An In atom (bonded to 5 O and 1 H; to 5 O without the defect; 1.93 Å from the defect) at an O vacancy holding two H (charge 0; as one H on metal and a hydroxyl; the missing O was bonded to 3 In; nearest metals In at 2.0 Å, In at 2.1 Å, In at 2.3 Å, Zn at 3.0 Å and Zn at 3.2 Å) in InGaZnO₄ in the amorphous phase was studied in r2SCAN (remark: such values missed their lab check, which had only other elements; a learned potential made the glass; it may ionize in a larger cell; includes a lasting rearrangement of the glass), where its quadrupole coupling constant C_Q of ¹¹⁵In equals 170 MHz and its EFG asymmetry parameter η equals 0.87.